A sheet of VSnS4 was studied in GGA-PBE, where its vacuum work function equals 5.91 eV.